DFT results

[r2SCAN+rVV10] monoclinic Ni3CuSn3 in Cm: mean density of states in a window of roughly ±0.2 eV centred on EF = 0.503 states/eV per atom
[DFT (LDA)] Hf2MoPd in P4/mmm, (110) surface, 9.3 Å film: mean density of states in a window of roughly ±0.2 eV centred on EF = 1.101 states/eV per atom
[MS-B86bl] NbSeTe in R3m, sheet, 1 layer: mean density of states in a window of roughly ±0.2 eV centred on EF = 0.979 states/eV per atom
[r2SCAN+D3(BJ)] tetragonal Ba4AsP in P4/mmm: mean density of states in a window of roughly ±0.2 eV centred on EF = 0.604 states/eV per atom
[DFT (r2SCAN)] orthorhombic Ba3Au4 in Immm: mean density of states in a window of roughly ±0.2 eV centred on EF = 0.593 states/eV per atom
[BEEF-vdW] monoclinic Hf2TaSSe5 in Cm, 2D form, 1 ML: mean density of states in a window of roughly ±0.2 eV centred on EF = 0.332 states/eV per atom
[hybrid DFT (HSE06)] orthorhombic La3Al3Si in Imm2, (010) surface, 11.0 Å slab: mean density of states in a window of roughly ±0.2 eV centred on EF = 0.597 states/eV per atom
[hybrid DFT (HSE06)] Co2Pd6Ni in Fmmm, (001) surface, 11.4 Å film: mean density of states in a window of roughly ±0.2 eV centred on EF = 0.295 states/eV per atom, spin polarization ratio near the Fermi energy = -23.46 %
[hybrid DFT (HSE06)] Nb4AlC2P in P-6m2, (11-20) surface, 4.8 Å film: mean density of states in a window of roughly ±0.2 eV centred on EF = 0.431 states/eV per atom
[DFT-PBEsol] tetragonal ScRu2P2 in I4/mmm, (100) surface, 4.0 Å slab: mean density of states in a window of roughly ±0.2 eV centred on EF = 0.814 states/eV per atom
[HISS] tetragonal Ag4Cu3 in I4mm, (100) surface, 7.1 Å slab (remark: doubtful): mean density of states in a window of roughly ±0.2 eV centred on EF = 0.227 states/eV per atom
[DFT-PBEsol] tetragonal SrMg2Zn2 in I4/mmm, (100) surface, 6.6 Å slab: mean density of states in a window of roughly ±0.2 eV centred on EF = 0.641 states/eV per atom
[DFT (r2SCAN)] tetragonal MgPd5Al4 in P4/mmm: mean density of states in a window of roughly ±0.2 eV centred on EF = 0.338 states/eV per atom
[hybrid DFT (HSE06)] tetragonal YTi2Co2 in I4/mmm, (100) surface, 12.3 Å slab: mean density of states in a window of roughly ±0.2 eV centred on EF = 0.709 states/eV per atom
[DFT (LDA)] tetragonal IrNiO4 in I4_1md, (110) surface, 8.8 Å slab: mean density of states in a window of roughly ±0.2 eV centred on EF = 0.782 states/eV per atom, largest atomic spin magnetic moment = 0.002 μB
[TM] tetragonal BaAgGaGe2 in I-4m2: mean density of states in a window of roughly ±0.2 eV centred on EF = 0.288 states/eV per atom
[DFT (r2SCAN)] CaAu2Si2 in I4/mmm, (100) surface, 8.6 Å film: mean density of states in a window of roughly ±0.2 eV centred on EF = 0.306 states/eV per atom
[MGGAC] rhombohedral Sc4Pd2Ag in R-3m: mean density of states in a window of roughly ±0.2 eV centred on EF = 0.762 states/eV per atom
[DFT-PBEsol] gallium (Ga), (010)-oriented film, thickness ≈ 12 Å, Al substituted for the outermost Ga (remark: doubtful): mean density of states in a window of roughly ±0.2 eV centred on EF = 0.408 states/eV per atom
[r2SCAN+D4] orthorhombic Ag2AsSe3 in Imm2, (010) surface, 18.0 Å slab: mean density of states in a window of roughly ±0.2 eV centred on EF = 0.408 states/eV per atom
[DFT-PBEsol] La2AgSi, (010) film, about 9 Å thick (on the ordered crystal's own axes), with Au for the outermost Ag: mean density of states in a window of roughly ±0.2 eV centred on EF = 1.053 states/eV per atom
[DFT (LDA)] TiMoCu in P4/nmm: mean density of states in a window of roughly ±0.2 eV centred on EF = 0.529 states/eV per atom
[DFT (r2SCAN)] cubic platinum digermanide (PtGe2) in Fm-3m, (110) surface, 10.6 Å slab: mean density of states in a window of roughly ±0.2 eV centred on EF = 0.337 states/eV per atom
[MS0] tetragonal AuCu4 in I4/mmm, (110) surface, 7.7 Å slab: mean density of states in a window of roughly ±0.2 eV centred on EF = 0.304 states/eV per atom
[DFT (LDA)] cubic ZrPdNiSn in F-43m, (110) surface, 4.5 Å slab: mean density of states in a window of roughly ±0.2 eV centred on EF = 0.875 states/eV per atom
[GAM] PdIn, (001)-oriented film, thickness ≈ 10 Å, Al substituted for the outermost In: mean density of states in a window of roughly ±0.2 eV centred on EF = 0.297 states/eV per atom
[hybrid DFT (HSE06)] tetragonal MgZrPd2 in P4/mmm, (110) surface, 9.1 Å slab: mean density of states in a window of roughly ±0.2 eV centred on EF = 0.485 states/eV per atom
[DFT (r2SCAN)] orthorhombic In5AlAs3Sb3 in Amm2, (110) surface, 8.2 Å slab: mean density of states in a window of roughly ±0.2 eV centred on EF = 0.263 states/eV per atom
[r2SCAN+SOC] tetragonal WRh2Cu in I4/mmm: mean density of states in a window of roughly ±0.2 eV centred on EF = 0.423 states/eV per atom, ⟨vF⟩ = 5.719 10⁵ m/s
[optPBE-vdW] orthorhombic SrPdNiAl5 in Imm2, (100) surface, 10.1 Å slab: mean density of states in a window of roughly ±0.2 eV centred on EF = 0.564 states/eV per atom
[mBEEF] Ta8W in I4/mmm: mean density of states in a window of roughly ±0.2 eV centred on EF = 1.215 states/eV per atom
[DFT (r2SCAN)] tetragonal Pt3Cu4 in I4/mmm, (100) surface, 4.1 Å slab: mean density of states in a window of roughly ±0.2 eV centred on EF = 0.779 states/eV per atom